At the DFT-PBEsol level, C at the (10-11)[1-210] symmetric tilt grain boundary in hcp Ru (1.52 solute atoms per nm²) (remark: the same calculation in r2SCAN missed its lab check) shows a segregation energy at the most stable site, relative to the most stable site in bulk Ru (negative = bound) of -0.45 eV.